{"formula": "ordered Ba₀.₅Ca₀.₅Mg₃", "sg": "Amm2", "xc": "r2SCAN", "plasma frequency [eV]": 3.23, "rms Fermi velocity [×10⁵ m/s]": 4.32, "resistivity times mean free path [×10⁻¹⁶ Ω m²]": 22.9, "lowest plasma frequency [eV]": 3.19, "highest plasma frequency [eV]": 3.26, "resistivity times mean free path along best axis [×10⁻¹⁶ Ω m²]": 22.5}
{"formula": "Ru₂NiSi (ruthenium nickel silicide)", "sg": "P4/mmm", "xc": "r2SCAN", "plasma frequency [eV]": 4.72, "rms Fermi velocity [×10⁵ m/s]": 4.44, "resistivity times mean free path [×10⁻¹⁶ Ω m²]": 10.1, "lowest plasma frequency [eV]": 4.67, "highest plasma frequency [eV]": 4.82, "resistivity times mean free path along best axis [×10⁻¹⁶ Ω m²]": 9.20}
{"formula": "intermetallic Ca₁₃Mg₂", "sg": "P1̄", "xc": "r2SCAN", "plasma frequency [eV]": 3.16, "rms Fermi velocity [×10⁵ m/s]": 3.70, "resistivity times mean free path [×10⁻¹⁶ Ω m²]": 19.8, "lowest plasma frequency [eV]": 2.90, "highest plasma frequency [eV]": 3.53, "resistivity times mean free path along best axis [×10⁻¹⁶ Ω m²]": 16.1}
{"formula": "ordered In₀.₇₅Ga₀.₂₅", "sg": "Fm3̄m", "xc": "r2SCAN", "plasma frequency [eV]": 9.65, "rms Fermi velocity [×10⁵ m/s]": 14.2, "resistivity times mean free path [×10⁻¹⁶ Ω m²]": 7.81}
{"formula": "Hf₂TiNi₂Pd₂As₄", "sg": "Pm", "xc": "r2SCAN", "plasma frequency [eV]": 0.88, "rms Fermi velocity [×10⁵ m/s]": 2.26, "resistivity times mean free path [×10⁻¹⁶ Ω m²]": 147, "lowest plasma frequency [eV]": 0.56, "highest plasma frequency [eV]": 1.18, "resistivity times mean free path along best axis [×10⁻¹⁶ Ω m²]": 81.6}
{"formula": "SrNiRhGe₂ (strontium nickel rhodium germanide)", "sg": "P4/nmm", "xc": "r2SCAN", "plasma frequency [eV]": 4.04, "rms Fermi velocity [×10⁵ m/s]": 5.22, "resistivity times mean free path [×10⁻¹⁶ Ω m²]": 16.6, "lowest plasma frequency [eV]": 3.28, "highest plasma frequency [eV]": 4.37, "resistivity times mean free path along best axis [×10⁻¹⁶ Ω m²]": 13.8}
{"formula": "Y3Bi2S", "sg": "P-3m1", "xc": "r2SCAN+rVV10", "plasma frequency [eV]": 3.12, "rms Fermi velocity [×10⁵ m/s]": 5.79, "resistivity times mean free path [×10⁻¹⁶ Ω m²]": 29.9, "lowest plasma frequency [eV]": 2.24, "highest plasma frequency [eV]": 3.48, "resistivity times mean free path along best axis [×10⁻¹⁶ Ω m²]": 24.4}
{"formula": "Ca3Ni4As4", "sg": "Immm", "xc": "r2SCAN", "plasma frequency [eV]": 3.45, "rms Fermi velocity [×10⁵ m/s]": 3.89, "resistivity times mean free path [×10⁻¹⁶ Ω m²]": 16.8, "lowest plasma frequency [eV]": 3.14, "highest plasma frequency [eV]": 4.01, "resistivity times mean free path along best axis [×10⁻¹⁶ Ω m²]": 12.8}
{"formula": "intermetallic TiTa₆W₅", "sg": "Immm", "xc": "r2SCAN", "plasma frequency [eV]": 5.88, "rms Fermi velocity [×10⁵ m/s]": 5.27, "resistivity times mean free path [×10⁻¹⁶ Ω m²]": 8.12, "lowest plasma frequency [eV]": 5.45, "highest plasma frequency [eV]": 6.61, "resistivity times mean free path along best axis [×10⁻¹⁶ Ω m²]": 6.30}
{"formula": "Ti₂CrPt₂CuAl₂", "sg": "P4̄m2", "xc": "r2SCAN", "plasma frequency [eV]": 2.45, "rms Fermi velocity [×10⁵ m/s]": 3.17, "resistivity times mean free path [×10⁻¹⁶ Ω m²]": 28.2, "lowest plasma frequency [eV]": 1.64, "highest plasma frequency [eV]": 2.77, "resistivity times mean free path along best axis [×10⁻¹⁶ Ω m²]": 22.9}
{"formula": "intermetallic Cu₁₅Ga", "sg": "P4/mmm", "xc": "r2SCAN", "plasma frequency [eV]": 7.83, "rms Fermi velocity [×10⁵ m/s]": 9.73, "resistivity times mean free path [×10⁻¹⁶ Ω m²]": 8.08, "lowest plasma frequency [eV]": 7.79, "highest plasma frequency [eV]": 7.85, "resistivity times mean free path along best axis [×10⁻¹⁶ Ω m²]": 7.91}
{"formula": "intermetallic Ca₂PdGa₁₂", "sg": "P4/mmm", "xc": "r2SCAN", "plasma frequency [eV]": 5.11, "rms Fermi velocity [×10⁵ m/s]": 8.86, "resistivity times mean free path [×10⁻¹⁶ Ω m²]": 18.0, "lowest plasma frequency [eV]": 2.24, "highest plasma frequency [eV]": 6.05, "resistivity times mean free path along best axis [×10⁻¹⁶ Ω m²]": 13.0}
{"formula": "Ba₄AgO (barium silver oxide)", "sg": "Cmcm", "xc": "r2SCAN", "plasma frequency [eV]": 1.67, "rms Fermi velocity [×10⁵ m/s]": 2.60, "resistivity times mean free path [×10⁻¹⁶ Ω m²]": 49.4, "lowest plasma frequency [eV]": 1.50, "highest plasma frequency [eV]": 1.91, "resistivity times mean free path along best axis [×10⁻¹⁶ Ω m²]": 39.5}
{"formula": "HfRh₆Ge₄ (hafnium rhodium germanide)", "sg": "P6̄m2", "xc": "r2SCAN", "plasma frequency [eV]": 3.04, "rms Fermi velocity [×10⁵ m/s]": 3.81, "resistivity times mean free path [×10⁻¹⁶ Ω m²]": 22.4, "lowest plasma frequency [eV]": 2.67, "highest plasma frequency [eV]": 3.66, "resistivity times mean free path along best axis [×10⁻¹⁶ Ω m²]": 17.8}
{"formula": "intermetallic AuZn₂", "sg": "Cmcm", "xc": "r2SCAN", "plasma frequency [eV]": 8.17, "rms Fermi velocity [×10⁵ m/s]": 12.5, "resistivity times mean free path [×10⁻¹⁶ Ω m²]": 9.63, "lowest plasma frequency [eV]": 7.45, "highest plasma frequency [eV]": 8.53, "resistivity times mean free path along best axis [×10⁻¹⁶ Ω m²]": 8.90}
{"formula": "intermetallic BaIrIn₂", "sg": "Cmcm", "xc": "r2SCAN", "plasma frequency [eV]": 3.59, "rms Fermi velocity [×10⁵ m/s]": 5.33, "resistivity times mean free path [×10⁻¹⁶ Ω m²]": 21.7, "lowest plasma frequency [eV]": 2.55, "highest plasma frequency [eV]": 4.19, "resistivity times mean free path along best axis [×10⁻¹⁶ Ω m²]": 16.8}